When AuRbTe3Y (space group Cmcm, #63) is calculated with r2SCAN+rVV10, the nearest-neighbour Au–Te distance is 2.74 angstrom, the nearest-neighbour Y–Te distance is 3.07 angstrom and the nearest-neighbour Rb–Te distance is 3.63 angstrom.
When Cu2VZn3 (space group P4/mmm, #123) is calculated with r2SCAN, the nearest-neighbour Cu–Zn distance is 2.56 angstrom and the V–V nearest-neighbor distance is 2.68 angstrom.
When Cs3Cu2F9K (space group P-3m1, #164) is calculated with r2SCAN, the nearest-neighbour Cu–F distance is 1.91 angstrom, the nearest-neighbour K–F distance is 2.55 angstrom and the nearest-neighbour Cs–F distance is 2.99 angstrom.
When CaPtIn (space group P-62m) is calculated with r2SCAN, the nearest-neighbour Pt–In distance is 2.81 angstrom and the nearest-neighbour Ca–Pt distance is 3.05 angstrom.
When AgInHfS3 (space group Cmcm) is calculated with r2SCAN, the nearest-neighbour Ag–S distance is 2.50 angstrom, the nearest-neighbour Hf–S distance is 2.53 angstrom and the nearest-neighbour In–S distance is 2.66 angstrom.
When CdHLiPt2 (space group P4/mmm, #123) is calculated with r2SCAN, the nearest-neighbour Pt–H distance is 1.99 angstrom, the nearest-neighbour Li–H distance is 2.02 angstrom and the nearest-neighbour Li–Cd distance is 2.81 angstrom.
We ran r2SCAN on La3O3Se (space group R-3) and found that its nearest-neighbour La–O distance is 2.41 angstrom and its nearest-neighbour La–Se distance is 3.12 angstrom.
We ran r2SCAN on ordered Ba0.5Ca0.5 (space group Pmma, #51) and found that its nearest-neighbour Ba–Ca distance is 4.17 angstrom.
We ran r2SCAN on LaRh2Sn (space group R-3m, #166) and found that its nearest-neighbour Rh–Sn distance is 2.69 angstrom and its nearest-neighbour La–Rh distance is 2.96 angstrom.
When ScZn5Zr4 (space group P4/mmm, #123) is calculated with r2SCAN, the nearest-neighbour Sc–Zn distance is 2.86 angstrom and the nearest-neighbour Zr–Zn distance is 2.88 angstrom.
When IrMgNiSc (space group F-43m, #216) is calculated with r2SCAN, the nearest-neighbour Mg–Ni distance is 2.71 angstrom, the nearest-neighbour Sc–Ir distance is 2.71 angstrom and the nearest-neighbour Sc–Ni distance is 2.71 angstrom.
We ran r2SCAN+rVV10 on BrGaGe (space group Cmcm, #63) and found that its nearest-neighbour Ga–Ge distance is 2.43 angstrom and its nearest-neighbour Ga–Br distance is 2.54 angstrom.
We ran r2SCAN on C3Fe3Mn4Sc2 (space group C2/c, #15) and found that its nearest-neighbour Mn–C distance is 1.93 angstrom, its nearest-neighbour Sc–C distance is 2.28 angstrom and its Fe–Fe nearest-neighbor distance is 2.55 angstrom.
When In2RhZn (space group P6_3/mmc, #194) is calculated with r2SCAN, the nearest-neighbour Rh–Zn distance is 2.55 angstrom and the nearest-neighbour Rh–In distance is 2.86 angstrom.
We ran r2SCAN on Ba4CuNb3O12 (space group Im-3m, #229) and found that its nearest-neighbour Nb–O distance is 1.91 angstrom, its nearest-neighbour Cu–O distance is 2.21 angstrom and its nearest-neighbour Ba–O distance is 2.91 angstrom.
When HfZrIr (space group Pnma) is calculated with r2SCAN, the nearest-neighbour Zr–Ir distance is 2.65 angstrom and the nearest-neighbour Hf–Ir distance is 2.67 angstrom.
When O22V9 (space group P1, #1) is calculated with r2SCAN+U, the nearest-neighbour V–O distance is 1.56 angstrom.
We ran r2SCAN on Ca2PdZn (space group P4/mmm, #123) and found that its nearest-neighbour Ca–Pd distance is 3.09 angstrom and its nearest-neighbour Ca–Zn distance is 3.09 angstrom.
When In4MgMnSe8 (space group R3m, #160) is calculated with r2SCAN+rVV10, the nearest-neighbour Mg–Se distance is 2.56 angstrom, the nearest-neighbour In–Se distance is 2.61 angstrom and the nearest-neighbour Mn–Se distance is 2.66 angstrom.
When warwickite BGaMgO4 is calculated with r2SCAN, the nearest-neighbour B–O distance is 1.33 angstrom, the nearest-neighbour Ga–O distance is 1.96 angstrom and the nearest-neighbour Mg–O distance is 1.98 angstrom.
We ran r2SCAN+rVV10 on Rb2RhS2 (space group Immm) and found that its nearest-neighbour Rh–S distance is 2.35 angstrom and its nearest-neighbour Rb–S distance is 3.35 angstrom.
We ran r2SCAN+U+rVV10 on Cl4I2Tl2W (space group C2/m, #12) and found that its nearest-neighbour W–Cl distance is 2.38 angstrom, its nearest-neighbour W–I distance is 2.80 angstrom and its nearest-neighbour Tl–Cl distance is 3.40 angstrom.
We ran r2SCAN on Sc2MnIr5B2 (space group P4/mbm) and found that its nearest-neighbour Ir–B distance is 2.18 angstrom, its nearest-neighbour Mn–Ir distance is 2.63 angstrom and its nearest-neighbour Sc–B distance is 2.64 angstrom.
When F6KPu (space group P-31c, #163) is calculated with r2SCAN, the nearest-neighbour Pu–F distance is 2.06 angstrom and the nearest-neighbour K–F distance is 2.64 angstrom.
When rubidium manganate (space group Pnma, #62) is calculated with r2SCAN+U, the nearest-neighbour Mn–O distance is 1.64 angstrom and the nearest-neighbour Rb–O distance is 2.82 angstrom.
When C28H18Br4CoF2N2O2 (space group C2, #5) is calculated with r2SCAN+rVV10, the nearest-neighbour H–C distance is 1.08 angstrom, the nearest-neighbour C–O distance is 1.29 angstrom, the nearest-neighbour N–C distance is 1.29 angstrom, the nearest-neighbour C–F distance is 1.35 angstrom, the C–C nearest-neighbor distance is 1.37 angstrom and the nearest-neighbour C–Br distance is 1.90 angstrom.
We ran r2SCAN on Co2NiSc3 (space group P4/mmm, #123) and found that its nearest-neighbour Sc–Co distance is 2.69 angstrom and its nearest-neighbour Sc–Ni distance is 2.74 angstrom.
We ran r2SCAN on La2Pd3Ge4Si (space group P-4m2) and found that its nearest-neighbour Pd–Ge distance is 2.47 angstrom, its nearest-neighbour Ge–Si distance is 2.57 angstrom and its nearest-neighbour La–Ge distance is 3.33 angstrom.
We ran r2SCAN on La2AgAu4Zn3 (space group P-4m2) and found that its nearest-neighbour Au–Zn distance is 2.53 angstrom, its nearest-neighbour Ag–Au distance is 2.73 angstrom and its nearest-neighbour La–Au distance is 3.29 angstrom.
We ran r2SCAN on Na2O6Rh2Sn (space group C2/m, #12) and found that its nearest-neighbour Rh–O distance is 2.05 angstrom, its nearest-neighbour Sn–O distance is 2.07 angstrom and its nearest-neighbour Na–O distance is 2.34 angstrom.
We ran r2SCAN on CuNbSi (space group I4/mmm, #139) and found that its nearest-neighbour Cu–Si distance is 2.41 angstrom and its nearest-neighbour Nb–Si distance is 2.60 angstrom.
We ran r2SCAN+U+rVV10 on Cl2CrCs2I2 (space group Cmce, #64) and found that its nearest-neighbour Cr–Cl distance is 2.39 angstrom, its nearest-neighbour Cr–I distance is 2.80 angstrom and its nearest-neighbour Cs–Cl distance is 3.54 angstrom.